First-principles data

Calculations on Ga3Al2As4Bi in R3m, no. 160 with PET-OMat-S (machine-learned potential) yield a compression modulus of 55 GPa.
Calculations on CaMnNiP2 in I-4m2 with SevenNet-0 (machine-learned potential) (remark: doubtful: it relaxed to a cell whose proportions differ from the given one's by over 8%) yield a compression modulus of 126 GPa.
With PET-OMat-S (machine-learned potential), we obtain for Ga4AlP2As3 in I-4m2 a compression modulus of 66 GPa.
As measured, W (bcc, Im-3m) has a bulk modulus of 310 GPa. Calculations on tungsten (W) in Fm-3m, no. 225 with GFN1-xTB (tight binding) (remark: doubtful: the cell is unstable against strain in DFT) yield a compression modulus of 286 GPa.
With MACE-MPA-0 (machine-learned potential), we obtain for Bi4O4SeTe in C2/m a compression modulus of 86 GPa.
Calculations on TaNbBi2 in Imm2 with PET-OMAD-S (machine-learned potential) yield a compression modulus of 118 GPa.
With PET-OMat-S (machine-learned potential), we obtain for Ag6GeCrS8 in Pm, no. 6 a compression modulus of 52 GPa.
In the lab, InN (P63mc) shows a bulk modulus of 125.5 GPa (wurtzite, X-ray diffraction). With SevenNet-l3i5 (machine-learned potential), we obtain for indium nitride (InN) a compression modulus of 126 GPa.